When Ge5Si9 (R3m) is calculated with DFT (PBE), the lowest q = 0 optical phonon frequency ν_opt (minus sign if imaginary) is 45.56 1/cm.